Compound; Case; Method; Si-Ge distance (bond to the leaving group) [Å]
INT1 for H3PO4-aided hydrolysis of the Si–Ge bond in SiH(OH)2–GeH3 (SiGe cluster model) in water; "3 further explicit waters, etchant at 1 mol/L, associative path; at this point: adduct"; B3LYP-D4/C-PCM; 2.425